DFT results

Calculations on an O atom (in Cl3GeH2HfO3; bonded to H and Ge; accepting an H bond from O, donating an H bond to O; one of 2 alike) of the adsorbed product of the step Ge-O-H* + HfCl4 → Ge-O-HfCl3* + HCl (earlier: GeCl4 binds at O-H and loses Cl as HCl, then H2O replaces the grafted group's Cl with OH, releasing HCl (three times)) on low-cristobalite SiO2 (101) facet terminated by single silanols at 4.9/nm² (adsorbed at a surface density of 0.61 × 10¹⁴ per cm²) with r2SCAN ΔSCF on r2SCAN+rVV10 geometries (remark: not checked against measurements; the product may have lower forms) yield an O 1s core-level shift with respect to O bound to 2 H atoms in gaseous H2O of -2.03 eV, an initial-state contribution to the O 1s core-level shift relative to O bonded to 2 H in gas-phase H2O of 0.63 eV and a final-state contribution to the O 1s core-level shift relative to O bonded to 2 H in gas-phase H2O of -2.66 eV.
With HSE06-D3//r2SCAN+rVV10, we obtain for AlEt3 adsorbed on Si0.5Ge0.5(100), with OH on each dimer's Si and H on its Ge, on alternate sides of the row (molecular adsorbate, areal density 0.82 nm⁻²) (remark: not checked against measurements; one random arrangement of the alloy; counts from the monomer, though the vapour can be largely dimers; at best metastable, as a reacted form is lower in r2SCAN+rVV10) an electronic adsorption energy ΔE_ads, exothermic negative of -1.57 eV.
Calculations on the Ga–I pair (neutral atoms, isolated) (lowest state identified, spin-unrestricted SCF) with scalar-relativistic r2SCAN yield an excess of α over β electrons at an interatomic distance of 1.4 Å of 0.00, an excess of α over β electrons at an interatomic distance of 1.5 Å of 0.00, an excess of α over β electrons at an interatomic distance of 1.6 Å of 0.00, an excess of α over β electrons at an interatomic distance of 1.8 Å of 0.00, an excess of α over β electrons at an interatomic distance of 2 Å of 0.00 and an excess of α over β electrons at an interatomic distance of 2.2 Å of 0.00.
Calculations on the reaction SiHCl3(g) → SiCl3* + H* (dissociative adsorption) at two bonded surface atoms (bare Si and bare Si) on otherwise H-passivated Si(110) surface (1.25 nm² supercell) with HSE06-D3(BJ)//r2SCAN+rVV10 (remark: not checked against measurements) yield an adsorption energy before reaction (negative if bound) of -0.56 eV and an E(product) − E(separated reactants) of -2.43 eV.
Calculations on Rh on Zr's site in monoclinic ZrO2 (P21/c) (net spin 2 μB at charge +1 and 1 μB at charge 0) with HISS + one-dimensional multiphonon theory with HSE06 coupling (remark: the carrier changes its orbital on the way; the host also self-traps holes; such values missed their lab check badly, and real capture can be far faster) yield a hole capture cross section by direct multiphonon emission at 300 K for the defect in charge state 0 of 1.5e-15 cm².
With GGA-PBEsol, we obtain for wurtzite AlN with Be on 8.33% of the cation sites and Hf on 8.33% of the cation sites (stress-free, one quasi-random Al40Be4Hf4N48 cell, single domain) (remark: the same calculation in r2SCAN+rVV10 missed its lab check) a piezoelectric strain constant d33 of 10.8 pm/V, a piezoelectric strain constant d31 of -4.1 pm/V, a piezoelectric strain constant d15 of -2.9 pm/V and a d33,f piezo coefficient of a clamped thin film (c-axis direction) of 7.33 pm/V.
With r2SCAN+rVV10, we obtain for a stack of MoSe2, MoSe2 and WSe2 (bottom to top) in AbA BaB CbC stacking (site order bottom to top, uppercase = anion, coherently strained layers) (remark: not checked against measurements) a lattice constant a of 3.303 Å, an in-plane strain εxx = εyy of the MoSe2 layer of 0.01 %, an in-plane strain εxx = εyy of the WSe2 layer of -0.02 %, a binding energy per interface between layers of 21.84 meV Å⁻², an electrostatic potential of the top vacuum region relative to the bottom one of 84.2 mV and a vertical electric polarisation P_2D (upwards taken as positive) of 0.746 pC/m.
Calculations on the gas-phase dissociative ionization e⁻ + Ir(C5Me5)(CO)2 → Ir(C5Me5)(CO)⁺ + CO + 2 e⁻ with ωB97M-V//ωB97X-D3(BJ) (remark: not checked against measurements) yield a thermodynamic energy threshold E_thr at 0 K of 8.88 eV.